With transition-state theory on r2SCAN+rVV10, we obtain for the reaction Mo(MeCp)(CO)2(NO) → O* + C8H7MoNO2* (Mo(MeCp)(CO)2(NO) = dicarbonyl(methylcyclopentadienyl)(nitrosyl)molybdenum) at a full inhibitor layer of butanethiol (bound by BuSH → C4H9S* + ½ H2; 6.1 per nm²) on clean W(110) surface (1.48 nm² surface unit cell, gas-phase pressure of 10 Pa) (remark: not checked against measurements; a structure isn't fully relaxed; from a constrained structure, not a true saddle; the inhibitors move aside, over an unknown barrier; with estimated vibrations) an E_a(from adsorbed state, 250 °C) in the Arrhenius rate law of 4.58 eV, a log10 of the forward prefactor in s⁻¹ at 250 °C, with the adsorbed state as the initial state of 8.9, a log10 k_fwd (k_fwd in s⁻¹, adsorbed reactant) at 250 °C of -35.3 and a log10 of the reactive uptake coefficient at 250 °C of -50.2. Calculations on the reaction O-H* + Hf(NO3)4 → O-Hf(NO3)3* + HNO3 at a full inhibitor layer of aniline (bound by aniline + OH* → C6H6N* + H2O; 4.2 per nm²), less one molecule per cell, on a-HfO2 slab with 6.7 surface OH per nm² (1.19 nm² surface unit cell, gas-phase pressure of 10 Pa) with transition-state theory on HSE06-D3(BJ)//r2SCAN+rVV10 (remark: not checked against measurements; from a constrained structure, not a true saddle; one patch of a glass that a learned potential made; with estimated vibrations) yield an E_a(from adsorbed state, 250 °C) in the Arrhenius rate law of 0.65 eV, a log10 k_fwd (k_fwd in s⁻¹, adsorbed reactant) at 250 °C of 3.8 and a log10 of the reactive uptake coefficient at 250 °C of -7.4.